Simulation summary

crystal; system; theory; perpendicular kinetic energy E⊥ of GeO at 201.34 fs [eV]
initially bare Ge(100), with buckled dimers (p(2×2)), then modified (added O: 0.8 per nm²); recoil ejection of GeO from the surface, kick along the outward normal to the group GeO as a whole with ligands that it shared with its neighbours, which has 2 Ge-Ge and 1 O-Ge bonds to the surface and whose Ge lies 0.07 Å below the highest atom, 1.28 nm² cell at 0 K, one trajectory after a recoil of 5.461 eV; r2SCAN molecular dynamics; 0.42